We ran r2SCAN+U+rVV10 on VBr3 in Ama2 and found that its largest local moment is 1.87 μ_B, its magnetization is 0.22 T and its min(E_non-FM) − E_FM is 4 meV per magnetic atom.
When KPaO3 in Pm-3m is calculated with DFT (r2SCAN), the theoretical density is 6.39 g/cc, the E_hull (compound itself excluded from the hull) is -63 meV atom⁻¹ and the atomisation energy per atom is 6.52 eV per atom.
We ran DFT (r2SCAN) on SrRh2Ge in R-3m and found that its net spin moment is 0.00 μB/atom.
When Ba2H2Se in I4/mmm, No. 139 is calculated with a learned potential, on a structure that the potential relaxed and DFT didn't, the MLIP-relaxed volume (no DFT relaxation) is 23.53 Å3/atom, the MLIP formation energy (MLIP-relaxed structure, no DFT relaxation) is -1.296 eV per atom and the machine-learned force field energy above the hull of competing phases (MLFF-optimised geometry, not optimised by DFT) is 33 meV atom⁻¹.
We ran DFT (r2SCAN) on BaPd5As3 in Cmcm, No. 63 and found that its theoretical density is 8.69 g/cc, its E_hull (compound itself excluded from the hull) is -38 meV atom⁻¹, its atomisation energy per atom is 4.14 eV per atom and its N(E_F) is 0.39 per eV per atom.
We ran hybrid DFT (HSE06) on In3AlAs2P2 in Pmc21, No. 26 and found that its calculated direct gap E_g^dir is 1.54 eV.
We ran DFT (r2SCAN) on Rb2Hg2MnS4 in C2/c and found that its theoretical density is 5.15 g/cc, its E_hull (compound itself excluded from the hull) is 9 meV atom⁻¹ and its atomisation energy per atom is 2.84 eV per atom.
When RbCoCl3 (rubidium cobalt trichloride) in P63/mmc, No. 194 is calculated with r2SCAN+rVV10, the heat of formation is -1.61 eV per atom.
When Na2GeSi in C2/c, No. 15 is calculated with DFT (r2SCAN), the heat of formation is -0.14 eV per atom.
We ran DFT (r2SCAN) on ScMnCo2 in P3m1, No. 156 and found that its net spin moment is 1.47 μB/atom.
We ran r2SCAN+U on AgVF7 in P21/m, No. 11 and found that its heat of formation is -2.30 eV per atom.
When Mg3Al4Si3N10 in P1 is calculated with DD-r2SCANH, the offset of the lowest direct gap above the band gap computed with DD-r²SCANH is 0.32 eV.
When TiAl3-type Pd3In is calculated with the RPA on formation and cohesion (on PBEsol's orbitals), the atomisation energy per atom within the random phase approximation (RPA) is 3.75 eV per atom.
When TiTaCo4Ge2 in P4/mmm, No. 123 is calculated with DFT (r2SCAN), the theoretical density is 10.01 g/cc, the E_hull (compound itself excluded from the hull) is 65 meV atom⁻¹, the atomisation energy per atom is 5.28 eV per atom and the N(E_F) is 0.17 per eV per atom.
We ran r2SCAN+U on MnTi(BO3)2 in R-3, No. 148 and found that its theoretical density is 3.82 g/cc.
As measured, AlOCl (orthorhombic) has a formation enthalpy of -793.3 kJ/mol (298 K). When AlOCl in Pca21 is calculated with r2SCAN+D4, the heat of formation is -2.65 eV per atom.